Within r2SCANh, Ta2Lu5Rb3O14 [No. 63] is found to have a calculated min. direct gap of 5.18 eV, a calculated density of 6.47 g/cm3 and a formation energy ΔE_cp relative to the most competing phases of 92 meV/atom.

NH8In8PI10 [No. 6] was studied in r2SCAN+rVV10, where its total magnetic moment per atom equals 0.00 μB/atom.

Within anisotropic Eliashberg theory in r2SCAN, Ta5TmB12 [No. 166] is found to have an anisotropic Migdal–Eliashberg critical temperature T_c calculated with r²SCAN of 4.7 K.

Hg2In4P5Se [Cm] was studied in r2SCAN+rVV10, where its calculated energy gap equals 0.00 eV.